{"compound": "silicon carbide (SiC)", "space_group": "F-43m, No. 216", "system": "interstitial Frank partial, partial with b = 1/3⟨111⟩ bounding a (111) stacking fault, ξ ∥ ⟨110⟩, lowest-energy core of those found, dipole supercell with cores 15 Å apart", "method": "DFT (r2SCAN)", "remark": "not checked against measurements; the cell has little or no gap, so it may not be converged", "length of the most compressed Si-C bond, C core [angstrom]": 1.79, "longest Si–C bond length in the C dislocation core [angstrom]": 2.05, "C-C bond length at the C core [angstrom]": 1.36}